DFT results

Within DFT (PBEsol), AlGaO₃ [R32, rhombohedral] is found to have a ΔE_f of -2.51 eV per atom.
MnFeCoNi [Pmm2, orthorhombic] was studied in DFT (PBEsol) (remark: not the ground state), where its ΔE_f equals 0.02 eV per atom.
Within MACE-MPA-0 (machine-learned potential), LaRh₂As₂ [P4/nmm, tetragonal] is found to have a ΔE_f of -0.99 eV per atom.
Rb₄TiSe₄ [P4̄3m, cubic] was studied in PET-OMAD-S (machine-learned potential), where its ΔE_f equals -1.16 eV per atom.
Ti₃PtSi₄ [Pm, monoclinic] was studied in DFT-LDA (remark: doubtful: it includes the strain energy of another functional's geometry), where its ΔE_f equals -0.65 eV per atom.
LaScAl₂O₆ [Imm2, orthorhombic] was studied in revTPSS, where its ΔE_f equals -3.30 eV per atom.
CdSnO₃ [C2/m, monoclinic] was studied in SevenNet-0 (machine-learned potential), where its ΔE_f equals -1.39 eV per atom.
Within DFT (PBEsol), SbFeS₃ [R3c, rhombohedral] is found to have a ΔE_f of -0.27 eV per atom.
Within DFT (r2SCAN), Pb2NiWO6 [I4/m] is found to have a ΔE_f of -1.73 eV per atom.
MoRuSe2Te2 [P2/m] was studied in DFT-LDA, where its ΔE_f equals -0.20 eV per atom.
NbMoCN [P3m1, trigonal] was studied in WC (remark: doubtful: it includes the strain energy of another functional's geometry), where its ΔE_f equals -0.65 eV per atom.
Within DFT (PBEsol), ZrGeSi₂O₈ [Cmm2, orthorhombic] is found to have a ΔE_f of -2.60 eV per atom.
Fe₂CoMnNi₄ [Pmmm, orthorhombic] was studied in PW91 (remark: doubtful: it includes the strain energy of another functional's geometry), where its ΔE_f equals -0.05 eV per atom.
Within DFT (PBE), TaWS₃Te [P3m1, trigonal] (remark: doubtful: it includes the strain energy of another functional's geometry) is found to have a ΔE_f of -0.73 eV per atom.
Within PET-OMAD-S (machine-learned potential), In₂AlN₃ [P3̄m1, trigonal] is found to have a ΔE_f of -0.24 eV per atom.
Within r2SCAN+D3(BJ)+SOC, W₂ZrN₃ [P3m1, trigonal] (remark: doubtful: it includes the strain energy of another functional's geometry) is found to have a ΔE_f of -0.45 eV per atom.
VTaTiC3 [P3m1] was studied in DFT (PBEsol), where its ΔE_f equals -0.71 eV per atom.
Within DFT-LDA, InGa5Al2S8 [P3m1] (remark: doubtful: it includes the strain energy of another functional's geometry) is found to have a ΔE_f of -0.76 eV per atom.
Within DFT-LDA, ordered In₀.₂Ga₀.₈Sb [Imm2, orthorhombic] is found to have a ΔE_f of -0.14 eV per atom.
Within rSCAN, Mg₂AuGe [F4̄3m, cubic] is found to have a ΔE_f of -0.05 eV per atom.
ordered Sn₀.₃₇₅Si₀.₆₂₅ [Amm2, orthorhombic] was studied in DFT (PBEsol), where its ΔE_f equals 0.15 eV per atom.
Within DFT (r2SCAN), Na₂SrCdSb₂ [Pmc2₁, orthorhombic] is found to have a ΔE_f of -0.77 eV per atom.
In experiments on InN (P63mc), the formation enthalpy is -4.8 kcal/mol (298 K). Within PET-OMAD-S (machine-learned potential), wurtzite InN [P63mc] is found to have a ΔE_f of -0.02 eV per atom.
BaSnHf₂O₆ [P4/mmm, tetragonal] was studied in DFT (PBE), where its ΔE_f equals -2.89 eV per atom.